{"compound": "Zn4SeTe3", "space_group": "P-43m", "method": "HSE06 hybrid DFT", "computed maximum gap around the Fermi energy [eV]": 2.036, "computed gap between the highest occupied and lowest unoccupied levels [eV]": 2.036}
{"compound": "Mn₄P₂U", "space_group": "P4₂/mnm, #136", "method": "DFT (PBEsol)", "mean density of states in a window of roughly ±0.4 eV centred on E_F [states/eV per atom]": 1.506, "Hill-averaged shear modulus G_H [GPa]": 79.60, "polycrystalline Young's modulus (Hill) [GPa]": 216.3, "elastic tensor component C11 [GPa]": 305.5, "elastic tensor component C12 [GPa]": 261.7, "elastic tensor component C13 [GPa]": 199.2}
{"compound": "CaO₆Rh₂", "space_group": "P3̄1m, #162", "system": "neutral Rh monovacancy, 27-atom supercell", "method": "HSEsol", "total magnetization of the cell [μ_B]": 15, "maximum spin magnetic moment on a single atom [μ_B]": 1.189}
{"compound": "NTi₃Zn", "space_group": "P6₃/mmc, #194", "method": "r2SCAN+D3(BJ)-ATM", "mean density of states in a window of roughly ±0.4 eV centred on E_F [states/eV per atom]": 0.435}
{"compound": "NbSn₂(100) surface", "space_group": "I4/mcm, #140", "system": "10.3 Å thick", "method": "SCAN+rVV10", "mean density of states in a window of roughly ±0.2 eV centred on E_F [states/eV per atom]": 0.891}
{"compound": "SnTe₃(101) surface", "space_group": "P4/nmm, #129", "system": "8.3 Å thick", "method": "MS-PBEl", "remark": "doubtful: it includes the strain energy of another functional's geometry", "specific surface energy [J m⁻²]": 0.20}
{"compound": "Ta2CuAl5", "space_group": "P4/mmm", "system": "Mn substituting for Cu, 1 in 4", "method": "r2SCAN+rVV10", "substitutional energy [eV]": -0.41}
{"compound": "CdPb₂S₃", "space_group": "Cmcm, #63", "method": "r2SCAN+SOC", "conduction-band effective mass [m_0]": 0.49}